{"compound": "ordered Al₀.₈Ga₀.₂P₀.₄As₀.₆", "space_group": "Cm", "method": "r2SCAN", "D_calc [g/cm³]": 3.530, "mean distance to the closest neighbouring atom [angstrom]": 2.401, "lattice parameter a [angstrom]": 20.55, "b-axis length [angstrom]": 3.954, "unit-cell parameter c [angstrom]": 5.586, "conventional-cell β [deg]": 105.8}
{"compound": "AlTaF₅", "space_group": "C2/m", "method": "mBEEF", "theoretical VBM–CBM gap [eV]": 0.00}
{"compound": "Ga2Al2P3As", "space_group": "Pm", "method": "PBEsol+D3(BJ)", "theoretical largest gap near EF [eV]": 1.280, "theoretical ε(lowest unoccupied) − ε(highest occupied) [eV]": 1.280}
{"compound": "Al₄Ga₃Ba", "space_group": "P4/mmm", "system": "neutral missing Ga atom (5-fold site), relative to the pure elements, supercell of 32 atoms", "method": "PET-OMat-S (machine-learned potential)", "E_f [eV]": 1.33}
{"compound": "ZrSe₂Br₂", "space_group": "P1̄", "system": "sheet, 1L", "method": "HSE06+D3", "conduction band minimum below the vacuum level [eV]": 4.15}
{"compound": "VCsS₂O₈", "space_group": "P3̄", "method": "HISS", "theoretical ε(lowest unoccupied) − ε(highest occupied) [eV]": 4.652, "highest spin magnetic moment among all atomic sites [μ_B]": 1.680}
{"compound": "TiSn₂O₄", "space_group": "P4₂/mbc", "method": "r2SCAN", "ΔHf [eV per atom]": -2.24}
{"compound": "Ga₃In₂AlAs₂Sb₄", "space_group": "C222", "method": "r2SCAN", "ΔHf [eV per atom]": 0.05}
{"compound": "ordered Si₂.₅Sn₁.₅C", "space_group": "Cm", "system": "neutral missing Si atom (next to 3 C), 30 atoms per supercell", "method": "r2SCAN", "electronic DOS in a window of about ±0.4 eV centered on the Fermi energy [states/eV per atom]": 0.226}
{"compound": "PbSnSc₆S", "space_group": "P3m1", "method": "SCAN", "remark": "doubtful: it includes the strain energy of another functional's geometry", "ΔHf [eV per atom]": -0.81}
{"compound": "Cu4ZnCdO8", "space_group": "F-43m", "method": "PBEsol", "electronic DOS in a window of about ±0.4 eV centered on the Fermi energy [states/eV per atom]": 0.573, "DOS spin polarization near EF [%]": 18.07, "highest spin magnetic moment among all atomic sites [μ_B]": 0.731, "mixing enthalpy with respect to Fd3̄m Cu₂ZnO₄ and Fd3̄m Cu₂CdO₄ [meV per atom]": 4.241}
{"compound": "BaZn2AlSn", "space_group": "I4mm", "system": "(100) surface, 11.5 Å film", "method": "HSE12+SOC", "theoretical VBM–CBM gap [eV]": 0.00}
{"compound": "(100) Pb₄MgS₄Se surface", "space_group": "C2/m", "system": "11.8 Å thin film", "method": "PBEsol", "conduction band minimum below the vacuum level [eV]": 3.24}
{"compound": "(101̄1) Ga₈Pd₆Mg surface", "space_group": "R3̄", "system": "11.8 Å thin film", "method": "r2SCAN+SOC", "theoretical VBM–CBM gap [eV]": 0.00}
{"compound": "Ni₁₂FeMn₃", "space_group": "Cmmm", "system": "neutral H in an interstitial position, 32 atoms per supercell", "method": "LDA", "electronic DOS in a window of about ±0.4 eV centered on the Fermi energy [states/eV per atom]": 0.913, "DOS spin polarization near EF [%]": -11.17, "total spin moment ms of the cell [μ_B]": 39.62, "highest spin magnetic moment among all atomic sites [μ_B]": 3.460}
{"compound": "(100) ordered Cd₀.₂Hg₀.₈S₀.₂Se₀.₈ surface", "space_group": "I4̄m2", "system": "8.6 Å thin film", "method": "vdW-DF2", "conduction band minimum below the vacuum level [eV]": 5.16}
{"compound": "CuSrBaGe", "system": "(11-20) film, thickness: approx. 9 Å, indexing: ordered cell", "method": "r2SCAN", "electronic DOS in a window of about ±0.2 eV centered on the Fermi energy [states/eV per atom]": 0.594}
{"compound": "BSe", "system": "neutral missing B atom in a sheet, 36 atoms per supercell", "method": "HSE06", "theoretical largest gap near EF [eV]": 2.314, "theoretical ε(lowest unoccupied) − ε(highest occupied) [eV]": 0.000}
{"compound": "MgCN2", "space_group": "R-3m", "system": "Ta substituting for Mg, 1 in 16", "method": "LDA", "total spin moment ms of the cell [μ_B]": 3, "highest spin magnetic moment among all atomic sites [μ_B]": 1.771}
{"compound": "ordered Ba₀.₅Sr₀.₅RuO₃", "space_group": "Imm2", "method": "optB88-vdW", "magnetization M [μ_B/atom]": 0.30}
{"compound": "ordered Mo₁.₅W₀.₅O₃", "space_group": "R3", "method": "PBEsol+DMFT", "theoretical VBM–CBM gap [eV]": 0.00}
{"compound": "NiPt₄La", "space_group": "P6/mmm", "method": "PBEsol", "average volume per atom [Å³/atom]": 17.4}
{"compound": "ordered In₀.₆₂₅Ga₀.₃₇₅As", "space_group": "P3m1", "system": "neutral Ga-on-In antisite (site 3 of 3), 32 atoms per supercell", "method": "HSE06", "theoretical largest gap near EF [eV]": 0.459, "theoretical ε(lowest unoccupied) − ε(highest occupied) [eV]": 0.459}
{"compound": "Hf3Se2", "space_group": "I4/mmm", "method": "HSE03", "electronic DOS in a window of about ±0.2 eV centered on the Fermi energy [states/eV per atom]": 0.266}